{"formula": "clean Mo(110) surface versus an a-SiO₂ surface with 4.1 OH groups per nm²", "case": "initial uptake of tricarbonyl(1,3-cyclohexadiene)ruthenium with no inhibitor, precursor partial pressure 10 Pa", "xc": "transition-state theory on optB88-vdW//r²SCAN+rVV10 (no better than guessing on published processes)", "remark": "r2SCAN+rVV10 missed its lab check on sticking probabilities; first steps on ideal surfaces, not a film's selectivity; one patch of a glass that a learned potential made; the limits are for a further step that takes 1 s or no time; the slab has a lower form; this approach missed its lab check on selectivity; uptake on Mo(110) may be too high; uptake on SiO2 may be too low", "lower limit of log10 of the uptake-rate ratio Mo(110)/SiO₂ at 150 °C": 1.5, "lower limit of log10 of the uptake-rate ratio Mo(110)/SiO₂ at 250 °C": 2.3, "lower limit of log10 of the uptake-rate ratio Mo(110)/SiO₂ at 350 °C": 2.8, "upper bound on log10 of the uptake-rate ratio, Mo(110) to SiO₂, at 150 °C": 10.0, "upper bound on log10 of the uptake-rate ratio, Mo(110) to SiO₂, at 250 °C": 10.7, "upper bound on log10 of the uptake-rate ratio, Mo(110) to SiO₂, at 350 °C": 9.7}